Calculations on Cs3HoF6 (C2/m) with r2SCAN yield an E_f of -3.58 eV atom⁻¹.